the gas-phase dissociative electron attachment e⁻ + Mo(NtBu)2H2 → Mo(NtBu)H2 + NtBu⁻; PBE0-D3(BJ)//ωB97X-D3(BJ) (remark: not checked against measurements; the double hybrid and the other functionals disagree); 0 K thermochemical threshold energy 4.71 eV
non-crystalline In–Ga–Zn oxide with [In]:[Ga]:[Zn] = 3:1:2, O atom (bonded to 3 In and 1 Zn; 3.07 Å from the defect) (the 2nd highest in shift of 3 such) at interstitial H (charge -1; as a hydroxyl; nearest metals Zn at 2.3 Å, Zn at 2.5 Å, In at 2.6 Å, In at 2.6 Å and In at 2.9 Å); r2SCAN (remark: not checked against measurements; a learned potential made the glass; it may ionize in a larger cell; metals trap two of the electrons, and in HSE06 such forms are almost never as stable as charge +1; without the cell's charged background, about 0.2 eV higher per unit of positive charge; with the core hole its sign may differ); ΔEB(O 1s, initial state) with respect to the pristine-film O average 0.11 eV; initial-state oxygen 1s core-electron binding energy minus that of the same atom without the defect -0.01 eV
gaseous Pt(OAc), name: (acetato)platinum; ωB97M-V//ωB97X-D3(BJ) (remark: spin-contaminated); cation energy change on optimisation from the neutral molecule's geometry -0.60 eV
bare amorphous Al2O3, methoxo(methyl)bis(methylcyclopentadienyl)hafnium adsorbed, 1.11 nm² cell, gas at 10 Pa; transition-state theory on ωB97M-V//r2SCAN+rVV10 (remark: not checked against measurements; one patch of a glass that a learned potential made; the adsorbed molecule has a nearly broken bond); common logarithm of the fraction of sites occupied by the intact molecule at equilibrium at 250 °C, disregarding reactions 0.0
non-crystalline In–Ga–Zn oxide with [In]:[Ga]:[Zn] = 1:4:1, Ga atom (bonded to 4 O; 2.70 Å from the defect) at an O vacancy (charge +2; the missing O was bonded to 1 In and 2 Ga; nearest metals In at 2.2 Å, Ga at 2.7 Å, Ga at 2.8 Å, In at 3.3 Å and Ga at 3.5 Å); HSE06 on r2SCAN geometries (remark: such values missed their lab check; a learned potential made the glass); ⁷¹Ga quadrupole coupling C_Q (eQV_zz/h) -23.5 MHz
bare W(110), NH3 adsorbed on a full inhibitor layer of butanethiol (bound by BuSH → C4H9* + S* + ½ H2; 2.7 per nm²), 1.48 nm² cell; rev-vdW-DF2//r2SCAN+rVV10 (remark: r2SCAN+rVV10 missed its lab check on layers' densities and losses; includes a rearrangement of the surface); energy change on adsorption of the intact molecule (negative if bound) -0.31 eV
InP(100)-(2×2), ending in P dimers with one H each, etch step *PH + HI(g) → I (on 1 P) + *PH-H (HI splitting its H-I bond), A = 1.39 nm² per surface cell; r2SCAN+rVV10; bond distance of the new P–H bond in the final state 1.42 Å
methylated amorphous SiO₂ with 2.8 × 10¹⁴ Si-CH₃/cm² and 1.4 × 10¹⁴ OH/cm² (SiOCH model), reaction C-H* + RuO4 → C-(RuO4·H)* at a full inhibitor layer of pivalic acid (bound by tBuCOOH + OH* → C5H9O2* + H2O; 0.7 per nm²), surface cell area 1.45 nm², p = 10 Pa; transition-state theory on rev-vdW-DF2//r2SCAN+rVV10 (remark: not checked against measurements; one patch of a glass that a learned potential made; the slab may have a lower form; with estimated vibrations); log10 of the net turnover frequency in s⁻¹ at 150 °C, neglecting competing reactions -10.8; log10 of the net turnover frequency in s⁻¹ at 250 °C, neglecting competing reactions -9.1; log10 of the net turnover frequency in s⁻¹ at 350 °C, neglecting competing reactions -9.6